First-principles data

We ran hybrid DFT (HSE06) on Mg on Hf's site next to Y on Hf's site in HfO2 [Pca21] and found that its net spin magnetic moment ms at defect charge 0 is 1 μ_B, its net spin magnetic moment ms at defect charge -1 is 0 μ_B and its net spin magnetic moment ms at defect charge -3 is 0 μ_B.